Calculations on an In atom (bonded to 5 O; to 6 O without the defect; 2.54 Å from the defect) at an O vacancy holding one H (charge +1; as H on metal; the missing O was bonded to 3 In and 1 Zn; nearest metals Zn at 1.8 Å, In at 2.2 Å, In at 2.3 Å, In at 2.5 Å and Zn at 3.0 Å) in a-InGaZnO4 with LAK on r2SCAN geometries (remark: such values missed their lab check, which had only other elements; a learned potential made the glass) yield a quadrupole coupling C_Q of ¹¹⁵In of 189 MHz.